First-principles data

Formula; Space group; Theory; Result
ordered Mg₀.₂₅Zn₀.₇₅S; P4̄3m, #215; r²SCAN; "magnesium phonon band centre 274 1/cm; zinc phonon band centre 147 1/cm; sulfur phonon band centre 266 1/cm"
ZnV3O7; P-1; r2SCAN+U; "zinc phonon band centre 176 1/cm; vanadium phonon band centre 275 1/cm; oxygen phonon band centre 458 1/cm"
GaAsO₄; C222₁, #20; r²SCAN; "gallium phonon band centre 246 1/cm; arsenic phonon band centre 334 1/cm; oxygen phonon band centre 483 1/cm"
YScGe₂O₇; C2, #5; r²SCAN; "yttrium phonon band centre 183 1/cm; scandium phonon band centre 287 1/cm; germanium phonon band centre 302 1/cm; oxygen phonon band centre 460 1/cm"
Sr₂YZrO₆; P2₁/c, #14; r²SCAN; "DOS-weighted average phonon frequency ωav 256 1/cm; Debye temp. (from avg. phonon frequency) 491 K; largest frequency gap in the phonon band structure 35 1/cm; zero-point energy 47.6 meV atom⁻¹; specific heat at constant volume at 298 K 0.475 J/g·K"
ScHfTaO₆; P4₂nm, #102; r²SCAN; "scandium phonon band centre 277 1/cm; hafnium phonon band centre 152 1/cm; tantalum phonon band centre 172 1/cm; oxygen phonon band centre 447 1/cm"
CsHg₅Cl₁₁; C2/m, #12; r2SCAN+rVV10; "cesium phonon band centre 58 1/cm; mercury phonon band centre 67 1/cm; chlorine phonon band centre 162 1/cm"
KAu(NO₃)₄; P2₁/c, #14; r²SCAN; "potassium phonon band centre 106 1/cm; gold phonon band centre 139 1/cm; nitrogen phonon band centre 913 1/cm; oxygen phonon band centre 482 1/cm"
PuBr3-type DyCl₃; -; r2SCAN+rVV10; "dysprosium phonon band centre 108 1/cm; chlorine phonon band centre 193 1/cm"
Mg₇NiSi₄O₁₆; P1̄, #2; r2SCAN+U; "magnesium phonon band centre 324 1/cm; nickel phonon band centre 227 1/cm; silicon phonon band centre 594 1/cm; oxygen phonon band centre 508 1/cm"
PdCrSnO₆; P4₂nm, #102; r²SCAN; "palladium phonon band centre 267 1/cm; chromium phonon band centre 313 1/cm; tin phonon band centre 205 1/cm; oxygen phonon band centre 471 1/cm"
SrCoIrO₆; P312, #149; r2SCAN+U; "DOS-weighted average phonon frequency ωav 367 1/cm; Debye temp. (from avg. phonon frequency) 704 K; largest frequency gap in the phonon band structure 57 1/cm; zero-point energy 68.2 meV atom⁻¹; specific heat at constant volume at 298 K 0.388 J/g·K"
C15 TaV2; Fd-3m; r²SCAN; "tantalum phonon band centre 125 1/cm; vanadium phonon band centre 218 1/cm"
CeSe₂S; P2₁/m, #11; r2SCAN+rVV10; "cerium phonon band centre 127 1/cm; selenium phonon band centre 128 1/cm; sulfur phonon band centre 218 1/cm"
Ba₂MnTaO₆; I4/mmm, #139; r2SCAN+U; "barium phonon band centre 114 1/cm; manganese phonon band centre 266 1/cm; tantalum phonon band centre 179 1/cm; oxygen phonon band centre 395 1/cm"
Ag₂AlCr₂S₆; C2/m, #12; r²SCAN; "DOS-weighted average phonon frequency ωav 229 1/cm; Debye temp. (from avg. phonon frequency) 438 K; largest frequency gap in the phonon band structure 0 1/cm; zero-point energy 42.5 meV atom⁻¹; specific heat at constant volume at 298 K 0.451 J/g·K"
AgInGeS₄; I4̄, #82; r2SCAN+rVV10; "silver phonon band centre 72 1/cm; indium phonon band centre 123 1/cm; germanium phonon band centre 207 1/cm; sulfur phonon band centre 253 1/cm"
KMgBO₃; P2₁3, #198; r²SCAN; "potassium phonon band centre 134 1/cm; magnesium phonon band centre 318 1/cm; boron phonon band centre 921 1/cm; oxygen phonon band centre 472 1/cm"
In₂MoO₆; P4₂/mnm, #136; r²SCAN; "indium phonon band centre 166 1/cm; molybdenum phonon band centre 250 1/cm; oxygen phonon band centre 424 1/cm"
RbCO2N4; C2/c; r²SCAN; "rubidium phonon band centre 71 1/cm; carbon phonon band centre 904 1/cm; oxygen phonon band centre 467 1/cm; nitrogen phonon band centre 734 1/cm"
Cd₃TeSe₂; Fdd2, #43; r2SCAN+rVV10; "cadmium phonon band centre 98 1/cm; tellurium phonon band centre 110 1/cm; selenium phonon band centre 146 1/cm"
ScAlCO; R3̄m, #166; r²SCAN; "scandium phonon band centre 257 1/cm; aluminum phonon band centre 394 1/cm; carbon phonon band centre 583 1/cm; oxygen phonon band centre 446 1/cm"
SrBe₂N₂; I4/mcm, #140; r²SCAN; "strontium phonon band centre 139 1/cm; beryllium phonon band centre 689 1/cm; nitrogen phonon band centre 515 1/cm"
YPdIn; P6̄2m, #189; r²SCAN; "yttrium phonon band centre 122 1/cm; palladium phonon band centre 108 1/cm; indium phonon band centre 113 1/cm"